Calculated properties

- Cu3Au (111)/ZrO2-ended BaZrO3 (001): r²SCAN+rVV10 (remark: this method failed a lab check: a work of adhesion's change between two substrates) W_sep 1.12 J/m², W_adh (upper limit 2 × metal surface energy) 1.12 J/m², contact angle 108 °
- W (110) [Im-3m]/InGaSb2 (100) [P-4m2] [zincblende (110)] interface: r²SCAN+rVV10 (remark: this method failed a lab check: work of separation) W_sep 2.46 J/m²
- Ag2F (01-11) [P-3m1]/Ni3P (110) [I-4] interface: r²SCAN+rVV10 W_sep 1.63 J/m², minimum atom–atom distance between film and substrate 2.06 Å, ΔΦ (Ag2F relative to Ni3P) -0.22 eV
- BaMoO4 (101) [I41/a]/MgF2 (101) [P42/mnm] interface: r²SCAN+rVV10 W_sep 0.61 J/m², minimum atom–atom distance between film and substrate 2.14 Å, interface dipole potential -2.38 eV